At the DFT-r2SCAN level, Ga2InP2As (space group Imm2, orthorhombic) shows a mean atomic volume of 23 Å³/atom. At the DFT-r2SCAN level, Cd4HgSe2Te3 (space group Imm2) shows a cell parameter a of 4.543 angstrom, a b-axis length of 4.544 angstrom and a c-axis length of 31.64 angstrom. According to optB88-vdW, V_Se^{×} (site 5 of 7) in GeBiSb3Se7 (space group P3m1, trigonal) (36-atom cell) has a calculated largest gap near EF of 0.385 eV and a calculated E_gap (HOMO-LUMO) of 0.385 eV. According to DFT-PBEsol, Ge_P in RbPb2PBr2 (space group P-6m2, hexagonal) (1 in 4) (remark: doubtful: the moment doesn't fit the electron count, so bands are partly filled on this k-mesh) has a total spin moment ms of the cell of 0.556 μB and a maximum local spin moment of 0.178 μB. According to PET-MAD-S 1.6+D3(BJ) (machine-learned potential), Zn_As^{×} (next to 1 Na, 2 Sc and 4 Zn) in NaScZn4As4 (space group P-1, triclinic) (30-atom cell, from the pure elements) has a formation enthalpy of 2.6 eV. At the optB86b-vdW level, Co_Pd in pyrite-type palladium diselenide (25% Co) shows a density of states within about 0.4 eV of the Fermi energy of 0.621 states/eV per atom. At the DFT-r2SCAN level, ruthenium sesquioxide (Ru2O3) (space group C2/c, monoclinic) shows a formation enthalpy of -1.0 eV atom⁻¹. According to rev-vdW-DF2, PtSSe (space group P2_1/m, monoclinic) has a formation enthalpy of -0.4 eV atom⁻¹. At the HSE06@PBE level, the (11-20) facet of Al2CS (space group P3m1, trigonal) (5.2 Å film) shows an E_vac − E_CBM of 3.4 eV. At the PBE+D3(BJ) level, a slab model of the (110) surface of aluminium arsenide (AlAs) (about 14 Å thick) shows a calculated Eg (direct) of 1.415 eV. At the PET-OMAD-S (machine-learned potential) level, BaIn2Al2 (space group Imm2, orthorhombic) shows a mean atomic volume of 26 Å³/atom. According to rSCAN, Nb_Mo (next to 6 Se) in Mo2SSe3 (space group P3m1, trigonal) (25% Nb) (remark: doubtful) has a total spin moment ms of the cell of 0.459 μB and a maximum local spin moment of 0.267 μB. At the optB88-vdW level, Pt4SSe6Te (space group P3m1, trigonal) shows a density of states within about 0.4 eV of the Fermi energy of 0.267 states/eV per atom. According to PBE+D3(BJ), a sheet of Sb2S3 (space group R-3m) (2 layers) has an E_vac − E_CBM of 5.1 eV. According to DFT-PBEsol, ZnZrO3 (space group R3c) has a formation enthalpy of -2.6 eV atom⁻¹. According to DFT-PBEsol, the (110) surface of BSb (space group F-43m) (3.7 Å film) has a calculated Eg of 0.7 eV.